gas-phase oxidative addition of SiH₂Cl₂ to Mo(CH₂CHCHCH₂)₂ to form Mo(CH₂CHCHCH₂)₂(SiH₂Cl)Cl / transition-state theory with Eckart tunneling on ωB97M-V//ωB97X-D3(BJ) (remark: this method missed its lab check on rates; in ωB97M-V at 300 °C it's limited by collisions, so only an upper bound; needs a change of spin, so may be far slower; another path, which needs no crossing of spins, may set the rate; overstated, as the saddle lies below the reactants; may be far slower at low pressure) / high-pressure-limit log₁₀(reaction efficiency per collision) on the singlet PES at 100 °C: 0.0 / high-pressure-limit log₁₀(reaction efficiency per collision) on the singlet PES at 200 °C: 0.0 / high-pressure-limit log₁₀(reaction efficiency per collision) on the singlet PES at 300 °C: 0.0 / high-pressure-limit log₁₀(reaction efficiency per collision) on the singlet PES at 400 °C: -0.4
reaction of WF₆ with PH₃ to form W(PH₂)F₅ and HF in the gas phase / transition-state theory with Eckart tunneling on ωB97M-V//ωB97X-D3(BJ) (remark: this method missed its lab check on rates) / log10(k_∞/k_coll) at 100 °C: -27.9 / log10(k_∞/k_coll) at 200 °C: -22.8 / log10(k_∞/k_coll) at 300 °C: -19.5 / log10(k_∞/k_coll) at 400 °C: -17.1
gas-phase abstraction Nb((CH3)3CN)(N(CH3)2)3 + CH3 → Nb(CH3C(CH2)(CH3)N)(N(CH3)2)3 + CH4 / transition-state theory with Eckart tunneling on ωB97M-V//ωB97X-D3(BJ) (remark: not checked against measurements) / log10(k_∞/k_coll) at 100 °C: -10.1 / log10(k_∞/k_coll) at 200 °C: -9.0 / log10(k_∞/k_coll) at 300 °C: -8.1 / log10(k_∞/k_coll) at 400 °C: -7.5
the gas-phase oxidative addition PtCl2(CO) + HF → PtHCl2F(CO) / transition-state theory with Eckart tunneling on ωB97M-V//ωB97X-D3(BJ) (remark: this method missed its lab check on rates; may be far slower at low pressure) / log10(k_∞/k_coll) at 100 °C: -19.8 / log10(k_∞/k_coll) at 200 °C: -16.5 / log10(k_∞/k_coll) at 300 °C: -14.2 / log10(k_∞/k_coll) at 400 °C: -12.6
the gas-phase protolysis WBr5 + CH3CH(CH3)OH → W(CH3CH(CH3)O)Br4 + HBr / transition-state theory with Eckart tunneling on ωB97M-V//ωB97X-D3(BJ) (remark: this method missed its lab check on rates; overstated, as the saddle lies below the reactants; strong spin-orbit coupling is left out) / log10(k_∞/k_coll) at 100 °C: -4.4 / log10(k_∞/k_coll) at 200 °C: -4.9 / log10(k_∞/k_coll) at 300 °C: -5.2 / log10(k_∞/k_coll) at 400 °C: -5.4
gas-phase oxidative addition CuCp + CH3CH2I → Cu(C2H5)CpI / transition-state theory with Eckart tunneling on ωB97M-V//ωB97X-D3(BJ) (remark: this method missed its lab check on rates; overstated, as the saddle lies below the reactants; may be far slower at low pressure; backside and radical paths weren't searched) / log10(k_∞/k_coll) at 100 °C: -1.4 / log10(k_∞/k_coll) at 200 °C: -2.0 / log10(k_∞/k_coll) at 300 °C: -2.5 / log10(k_∞/k_coll) at 400 °C: -2.8
the gas-phase abstraction B(CH3)3 + Br → B(CH2)(CH3)2 + HBr / transition-state theory with Eckart tunneling on ωB97M-V//ωB97X-D3(BJ) / log10(k_∞/k_coll) at 100 °C: -7.7 / log10(k_∞/k_coll) at 200 °C: -6.5 / log10(k_∞/k_coll) at 300 °C: -5.7 / log10(k_∞/k_coll) at 400 °C: -5.1
gas-phase abstraction Rh(EtCp)(cod) + H → Rh(cyclo[C(CH2CH2)CHCHCHCH])(cod) + H2, cod: 1,5-cyclooctadiene / transition-state theory with Eckart tunneling on ωB97M-V//ωB97X-D3(BJ) (remark: not checked against measurements) / log10(k_∞/k_coll) at 100 °C: -7.3 / log10(k_∞/k_coll) at 200 °C: -6.4 / log10(k_∞/k_coll) at 300 °C: -5.7 / log10(k_∞/k_coll) at 400 °C: -5.2
gas-phase reaction of tetracarbonyl(cyclopentadienyl)tantalum with HCl to form TaCl(CO)₄ and cyclopentadiene / transition-state theory with Eckart tunneling on ωB97M-V//ωB97X-D3(BJ) (remark: this method missed its lab check on rates) / log10(k_∞/k_coll) at 100 °C: -26.3 / log10(k_∞/k_coll) at 200 °C: -21.6 / log10(k_∞/k_coll) at 300 °C: -18.6 / log10(k_∞/k_coll) at 400 °C: -16.4
the gas-phase ligand exchange SiH2I2 + BBr3 → SiHBrI2 + BHBr2 / transition-state theory with Eckart tunneling on ωB97M-V//ωB97X-D3(BJ) (remark: not checked against measurements) / log10(k_∞/k_coll) at 100 °C: -17.1 / log10(k_∞/k_coll) at 200 °C: -14.8 / log10(k_∞/k_coll) at 300 °C: -13.3 / log10(k_∞/k_coll) at 400 °C: -12.2
oxidative addition [Rh(Me-amd)(CO)₂] + CH₄ → [RhH(Me-amd)(CH₃)(CO)₂] in the gas phase, Me-amd: N,N'-dimethylacetamidinate / transition-state theory with Eckart tunneling on ωB97M-V//ωB97X-D3(BJ) (remark: this method missed its lab check on rates; may be far slower at low pressure) / log10(k_∞/k_coll) at 100 °C: -26.1 / log10(k_∞/k_coll) at 200 °C: -21.4 / log10(k_∞/k_coll) at 300 °C: -18.3 / log10(k_∞/k_coll) at 400 °C: -16.0
gas-phase silylation MoHCp(CO)3 + Si2H6 → Mo(SiH3)Cp(CO)3 + SiH4 / transition-state theory with Eckart tunneling on ωB97M-V//ωB97X-D3(BJ) (remark: not checked against measurements) / log10(k_∞/k_coll) at 100 °C: -44.4 / log10(k_∞/k_coll) at 200 °C: -36.2 / log10(k_∞/k_coll) at 300 °C: -30.9 / log10(k_∞/k_coll) at 400 °C: -27.1
reaction of SiHCl₂N(CH₃)₂ with HCl to form SiCl₃N(CH₃)₂ and H₂ in the gas phase / transition-state theory with Eckart tunneling on ωB97M-V//ωB97X-D3(BJ) (remark: this method missed its lab check on rates) / log10(k_∞/k_coll) at 100 °C: -25.9 / log10(k_∞/k_coll) at 200 °C: -21.3 / log10(k_∞/k_coll) at 300 °C: -18.4 / log10(k_∞/k_coll) at 400 °C: -16.2
reaction of VCl₄ with HI to form VCl₃I and HCl in the gas phase / transition-state theory with Eckart tunneling on ωB97M-V//ωB97X-D3(BJ) (remark: this method missed its lab check on rates) / log10(k_∞/k_coll) at 100 °C: -14.0 / log10(k_∞/k_coll) at 200 °C: -11.8 / log10(k_∞/k_coll) at 300 °C: -10.3 / log10(k_∞/k_coll) at 400 °C: -9.2
gas-phase ligand exchange Ru(acac)2(CO)2 + AlCl3 → Ru(acac)Cl(CO)2 + Al(acac)Cl2, acac: acetylacetonate / transition-state theory with Eckart tunneling on ωB97M-V//ωB97X-D3(BJ) (ωB97X-V for some structures) (remark: not checked against measurements; in ωB97M-V at 300 °C it's limited by collisions, so only an upper bound; overstated, as the saddle lies below the reactants) / log10(k_∞/k_coll) at 100 °C: 0.0 / log10(k_∞/k_coll) at 200 °C: 0.0 / log10(k_∞/k_coll) at 300 °C: 0.0 / log10(k_∞/k_coll) at 400 °C: 0.0
gas-phase protolysis Hf(N(CH3)2)3Cp + N2H4 → Hf(N(CH3)2)2(NH2NH)Cp + HN(CH3)2 / transition-state theory with Eckart tunneling on ωB97M-V//ωB97X-D3(BJ) (remark: this method missed its lab check on rates) / log10(k_∞/k_coll) at 100 °C: -9.3 / log10(k_∞/k_coll) at 200 °C: -8.8 / log10(k_∞/k_coll) at 300 °C: -8.4 / log10(k_∞/k_coll) at 400 °C: -8.2
reaction of Si(OCH₃)₄ with CH₃SH to form Si(OCH₃)₃(SCH₃) and CH₃OH in the gas phase / transition-state theory with Eckart tunneling on ωB97M-V//ωB97X-D3(BJ) (remark: this method missed its lab check on rates) / log10(k_∞/k_coll) at 100 °C: -24.6 / log10(k_∞/k_coll) at 200 °C: -20.6 / log10(k_∞/k_coll) at 300 °C: -17.9 / log10(k_∞/k_coll) at 400 °C: -16.1
the gas-phase protolysis Sn(N(CH3)2)4 + N2H4 → Sn(N(CH3)2)3(NH2NH) + HN(CH3)2 / transition-state theory with Eckart tunneling on ωB97M-V//ωB97X-D3(BJ) (remark: this method missed its lab check on rates) / log10(k_∞/k_coll) at 100 °C: -10.1 / log10(k_∞/k_coll) at 200 °C: -9.1 / log10(k_∞/k_coll) at 300 °C: -8.4 / log10(k_∞/k_coll) at 400 °C: -7.9
the gas-phase ligand exchange Ti(CH3)Cl3 + SiH3N(CH3)2 → Ti(N(CH3)2)(CH3)Cl2 + SiH3Cl / transition-state theory with Eckart tunneling on ωB97M-V//ωB97X-D3(BJ) (remark: not checked against measurements) / log10(k_∞/k_coll) at 100 °C: -11.7 / log10(k_∞/k_coll) at 200 °C: -10.7 / log10(k_∞/k_coll) at 300 °C: -10.0 / log10(k_∞/k_coll) at 400 °C: -9.5
ligand-exchange pathway from MoO₂F₂ + SiCl₄ to MoO₂ClF + SiCl₃F in the gas phase / transition-state theory with Eckart tunneling on ωB97M-V//ωB97X-D3(BJ) (remark: not checked against measurements) / log10(k_∞/k_coll) at 100 °C: -14.2 / log10(k_∞/k_coll) at 200 °C: -12.3 / log10(k_∞/k_coll) at 300 °C: -11.1 / log10(k_∞/k_coll) at 400 °C: -10.2
gas-phase ligand exchange Rh(hfac)(CO)2 + Si2H6 → RhH(CO)2 + CF3C(O)CHC(CF3)OSiH2SiH3, hfac: hexafluoroacetylacetonate / transition-state theory with Eckart tunneling on ωB97M-V//ωB97X-D3(BJ) (remark: not checked against measurements) / log10(k_∞/k_coll) at 100 °C: -20.1 / log10(k_∞/k_coll) at 200 °C: -17.0 / log10(k_∞/k_coll) at 300 °C: -15.0 / log10(k_∞/k_coll) at 400 °C: -13.6
gas-phase ligand exchange Sn(N(CH₃)₂)4 + SiH₂Cl₂ → Sn(N(CH₃)₂)3Cl + SiH₂ClN(CH₃)₂ / transition-state theory with Eckart tunneling on ωB97M-V//ωB97X-D3(BJ) (remark: not checked against measurements; part of the path wasn't followed, so the barrier may be higher; a lower saddle may exist; overstated, as the saddle lies below the reactants) / log10(k_∞/k_coll) at 100 °C: -5.9 / log10(k_∞/k_coll) at 200 °C: -6.0 / log10(k_∞/k_coll) at 300 °C: -6.1 / log10(k_∞/k_coll) at 400 °C: -6.1
gas-phase reaction Hf(MeCp)2(CH3)2 + Si(O)(OSiH3)2 → Hf(OSi(OSiH3)2(cyclo[C(CH3)CHCHCHCH]))(MeCp)(CH3)2, second reactant: a molecular model of a silanone, which is an Si=O; surface modeled: silica / transition-state theory with Eckart tunneling on ωB97M-V//ωB97X-D3(BJ) (remark: not checked against measurements; a lower saddle may exist) / log10(k_∞/k_coll) at 100 °C: -11.1 / log10(k_∞/k_coll) at 200 °C: -10.5 / log10(k_∞/k_coll) at 300 °C: -10.1 / log10(k_∞/k_coll) at 400 °C: -9.8
the gas-phase protolysis Ti(NH2)2I2 + NH3 → Ti(NH2)3I + HI / transition-state theory with Eckart tunneling on ωB97M-V//ωB97X-D3(BJ) (remark: this method missed its lab check on rates) / log10(k_∞/k_coll) at 100 °C: -11.4 / log10(k_∞/k_coll) at 200 °C: -10.0 / log10(k_∞/k_coll) at 300 °C: -9.0 / log10(k_∞/k_coll) at 400 °C: -8.3